{"formula": "Ta7VAu4", "sg": "I4mm", "xc": "DFT-HSE06", "average DOS within approximately ±0.4 eV of the Fermi level [states/eV per atom]": 0.511}
{"formula": "C4N5O3", "sg": "P-1", "case": "under 4.5 GPa pressure", "xc": "r2SCAN+D3(BJ)", "average DOS within approximately ±0.4 eV of the Fermi level [states/eV per atom]": 0.192}
{"formula": "Sc4Hf2TlIn", "sg": "P4/mmm", "case": "+1.5% biaxial strain parallel to (001), zero out-of-plane strain", "xc": "DFT-HSE06", "average DOS within approximately ±0.4 eV of the Fermi level [states/eV per atom]": 0.796, "elastic strain energy [meV/atom]": 5.204, "direction-averaged in-plane stress σip (positive for tension) [GPa]": 2.301}
{"formula": "TiMo3S6Te2", "sg": "P3m1", "xc": "r2SCAN+D3(BJ)", "average DOS within approximately ±0.4 eV of the Fermi level [states/eV per atom]": 0.215}